Simulation summary

Calculations on VCoCuBa3O8 in Cm with r2SCAN yield a heat of formation of -2.38 eV atom⁻¹.